DFT results

Within PBEsol, a (10-10) film of AuCuSn2 (about 7 Å thick, with In for the outermost Sn) is found to have a workfunction of 3.96 eV. Within PBEsol, a (110) film of CoNiSi2 (about 9 Å thick ({110} on the underlying tetragonal axes), with Fe for the outermost Co) is found to have a workfunction of 4.93 eV.